C2HfN3Ti4 (space group R3m), tin at the titanium position (SnTi) (site 3 of 4), 1 in 16 / r2SCAN+SOC (remark: doubtful: it includes the strain energy of another functional's geometry) / substitution energy: 6.44 eV